DFT results

With r²SCAN+rVV10, we obtain for the reaction [C6H13S]* + Mo(CO)6 → [C6H13S]Mo(CO)5* + CO at a full inhibitor layer of hexanethiol (bound by HexSH + OH* → C6H13S* + H2O; 4.5 per nm²) on a-Al₂O₃ (7.2 OH/nm²) (1.11 nm² cell) (remark: not checked against measurements; from a constrained structure, not a true saddle; one patch of a glass that a learned potential made; the slab has a lower form) a transition-state energy referenced to the reactants at infinite separation of 2.46 eV and an activation energy from the adsorbed state of 2.91 eV.

With ωB97M-V/SMD//B3LYP-D4, we obtain for the aqueous cleavage of the Si-O bond of Si(CH3)3-OSi(OH)3 (a cluster model of a silylated oxide or low-k film) by H2O2 (keeping its O-O bond) (3 further explicit waters, etchant at 1 mol/L, associative path) (remark: this method missed its lab check; in ωB97M-V/SMD it lies below a neighboring minimum, so is no barrier from that side) a ΔG‡(TS1) relative to separated reactants (Si–O formation + 2 H transfers, 25 °C) of 134.1 kJ/mol and a ΔG‡ of TS2 (Si–O scission with 2 H transfers, 25 °C) measured from the separated reactants of 135.2 kJ/mol.

With r²SCAN, we obtain for an O atom (bonded to 3 Ga at 1.83 to 2.00 Å) in a-Ga-Zn-O (cation ratio Ga:Zn = 5:1) (defect-free, quenched sample 1) (remark: such values missed their lab check; a learned potential made the glass) a ¹⁷O quadrupole coupling constant (C_Q) of 3.72 MHz and a quadrupole asymmetry parameter η of 0.73.

With HSE06 ΔSCF on r²SCAN geometries, we obtain for a Ga atom (neighbours O at 1.84, 1.92 and 1.97 Å; H at 1.52 Å; nearest metal Ga at 2.89 Å; 1.52 Å from the defect) at interstitial H (charge -1; as H on metal; nearest metals Ga at 1.5 Å, Ga at 2.3 Å, Ga at 3.0 Å, Ga at 3.4 Å and Ga at 3.5 Å) in amorphous Ga₂O₃ (remark: not checked against measurements; a learned potential made the glass; usually not the lowest form at this charge; includes a lasting rearrangement of the glass; without the cell's charged background, about 0.2 eV higher per unit of positive charge) a Ga 2p binding energy relative to the average for gallium in the defect-free film of -0.19 eV.

With r²SCAN+rVV10 on r²SCAN geometries, we obtain for cleavage along the (111) plane of cubic ZnS (space group F-43m) (with a stepped cut in a cell of 7.63 × 7.63 Å at 60°) (remark: not checked against measurements; may be of another magnetic state; may depend on the slab's thickness) a work of cleavage into two relaxed surfaces with the energetically most favourable structure found at the r2SCAN level of 1.811 J/m2.

With harmonic transition-state theory on rev-vdW-DF2, we obtain for the reaction NH2NH* → NHNH* + H* on Ru(10-15) (remark: this method missed its lab check on barriers) a log10 of the forward rate coefficient in s⁻¹ at 200 °C of 6.8, a log10 of the forward rate coefficient in s⁻¹ at 300 °C of 8.0, a log10 of the forward rate coefficient in s⁻¹ at 400 °C of 8.8 and a common logarithm of the rate constant of the back reaction in s⁻¹ per site, at 300 °C and unit coverages of 2.0.

Calculations on the gas-phase dissociative ionization e⁻ + BCl2(OSiH3) → BCl2⁺ + SiH3O + 2 e⁻ with PBE0-D3(BJ)//ωB97X-D3(BJ) (remark: not checked against measurements) yield a thermochemical onset at 0 K of 13.63 eV.

With GGA-PBEsol, we obtain for rutile TiO₂ with 2 Sc_Ti and 1 V_O per 8-f.u. cell (lowest arrangement found, (101) film clamped to the lattice of RuO2, space group P1, the ideal rutile cell's axes, single domain at 0 K and fixed strain) (remark: the same calculation in r2SCAN+rVV10 missed its lab check; undoped rutile TiO2 comes out much too soft) an out-of-plane dielectric constant between fields of ±1 MV/cm of 44.9, a field-induced polarization perpendicular to the film at 1 MV/cm, for the stiffer field polarity of 3.81 μC cm⁻² and an energy density ∫E dP on charging to 1 MV/cm in the stiffer of the two out-of-plane directions of 1.88 J/cm³.

Calculations on the reaction H* + H* → H2(g) (recombinative desorption) at the two atoms of one dimer (Si-H and Si-H) on otherwise clean Si₀.₅Ge₀.₅(001)(2×1) of an unrelaxed epilayer lattice-locked to silicon, −2.0% biaxial strain (2.36 nm² cell) with rev-vdW-DF2//r²SCAN+rVV10 (remark: not checked against measurements; one random arrangement of the alloy) yield a reaction energy to the separated products of 1.68 eV, an energy of reaction to the adsorbed products (desorption not included) of 1.62 eV and an E_des of the gaseous product of 0.06 eV.

With r²SCAN on r²SCAN+rVV10 geometries, we obtain for a surface Si atom (bonded to Cl and 2 Si, and to C of the adsorbate; 1.7 Å below the adsorbate-free surface's top heavy atom) beside reacted acetone (inserted into a surface Si-Si bond) on Cl-covered Si(100)-p(2×1) with all dimers doubly occupied (one Cl per dimer Si) (coverage 0.85 per nm²) (remark: other products may be lower) a net Bader charge of the silicon atom in the ground state of 1.31 e and a QTAIM charge of Si in the presence of the core hole, including the hole's charge of 0.19 e.

Calculations on the reaction O-H* + SiH3(NiPr2) → O-SiH3* + HNiPr2 (first ligand exchange) on a-SiO₂ with 4.1 OH/nm² (1.45 nm² cell) with ωB97M-V//r²SCAN+rVV10 (remark: r2SCAN+rVV10 missed its lab check on barriers; one patch of a glass that a learned potential made; the reference surface relaxed to a lower form) yield an activation barrier relative to the adsorbed state of 0.16 eV, an apparent barrier referenced to separated reactants of -0.93 eV, a reverse activation energy from the adsorbed products of 0.35 eV and an effective energy barrier including the desorption step (largest climb from any state to any later state) of 0.59 eV.

Calculations on InP (F-43m) with Si on 3.12% of the P sites (6.1×10²⁰ cm⁻³) (periodic array of neutral dopants, at the undoped r2SCAN+rVV10 lattice, no spin-orbit coupling) with r²SCAN (remark: not checked against measurements) yield a valence-band shift ΔE_v relative to the undoped crystal, aligned at the host cores of 0.142 eV, an unfolded weight at the valence band edge E_v of 89 %, a VBM weight on Si of 5.8 %, a CBM shift upon doping, with host-core alignment of 0.083 eV, a CBM spectral weight of 97 % and a proportion of the CBM wavefunction residing on Si of 0.8 %.

Calculations on the adsorbate cyclo[C(CHCH₃)CHCHCHCH] on a NiAl(110) slab with Al and Ni both in the terminating layer with optB88-vdW//rev-vdW-DF2 (remark: the same calculation in rev-vdW-DF2 missed its lab check on binding energies) yield a Gibbs free energy change on adsorption (harmonic) at 200 °C and 10 Pa of 0.15 eV, a Gibbs free energy change on adsorption (harmonic) at 300 °C and 10 Pa of 0.44 eV and a Gibbs free energy change on adsorption (harmonic) at 400 °C and 10 Pa of 0.73 eV.

Calculations on I_C in zinc-blende SiC (charge +3, no free-carrier scattering, 1e20 defects/cm³) with r²SCAN + T-matrix and Boltzmann transport (remark: this method missed its lab check on dopants that give free carriers; the defect's scattering is probably a little low; may not be converged in the phonon mesh) yield a reduction in lattice thermal conductivity at 300 K of 66 % and an added lattice thermal resistivity Δ(1/κ_L) at 300 K of 3.8 m K/kW.

With PBE0-D3(BJ), we obtain for the gas-phase reaction Ti(N(CH3)2)2Cl2 → TiH(N(CH3)2)Cl2 + CH3NCH2 a transition-state imaginary frequency, given as a positive number of 267 1/cm, a length of the breaking C-H bond in the transition state of 2.112 Å, a length of the breaking Ti-N bond in the transition state of 2.24 Å and a length of the forming Ti-H bond in the transition state of 1.735 Å.

Calculations on an O vacancy near the interface between monoclinic HfO₂(001) and amorphous SiO₂, HfO₂ on top (4.6 Å into the amorphous SiO2 from interface 2, at a site bonded to 2 Si) with HISS (remark: one site in one model; shallow levels aren't counted) yield a favoured charge state with the Fermi level at the valence band edge of monoclinic HfO₂ of 2 e and a lowest-formation-energy charge state for E_F at the conduction band edge of m-HfO₂ of 0.00 e.